{"compound": "HfNb3O8", "space_group": "C2/m, No. 12", "system": "on the lattice of HfV3O8", "method": "DFT (LDA)", "calculated electronic band gap [eV]": 0.00}
{"compound": "In2ClBr", "system": "sheet, +2% biaxial strain in its plane", "method": "WC", "m_h* (harmonic average over directions) [m₀]": 0.621}